First-principles data

Within HSEsol, SrLaAgCu (F-43m) (on the lattice of CaLaAgCu) is found to have a calculated energy band gap of 0.00 eV.
Within LDA, MgLa₂Al (Fm-3m, No. 225) is found to have a mean atomic volume of 26.9 Å³ per atom.
SnSeTe (P-3m1, No. 164) was studied in optB88-vdW, where its mean atomic volume equals 29.6 Å³ per atom.
Within rVV10, VO2At (Cmcm) is found to have a mean atomic volume of 20.4 Å³ per atom.